At the r2SCAN+rVV10 level, KInSnCl6 [P312, #149] shows a volume per atom of 30.4 A^3/atom.